Compound, Space group, Functional, Volume [Å³ per atom]
SrInAlS4 (strontium indium aluminum sulfide), P4/nbm, vdW-DF, 27.2
SnCoGe, F-43m, r2SCAN, 17.0
TiRhP (titanium rhodium phosphide), F-43m, HSE06, 15.4
Ta-V-Pt-Ni compound TaV3Pt8Ni4, I222, PBEsol, 13.6